First-principles data

PBE+D3(BJ) run on ZnSiO3 in Ibam (remark: doubtful: it includes the strain energy of another functional's geometry) finished: formation energy per atom = -2.10 eV atom⁻¹ [measured: ZnSiO3 (phase not stated): formation enthalpy -1262 kJ/mol]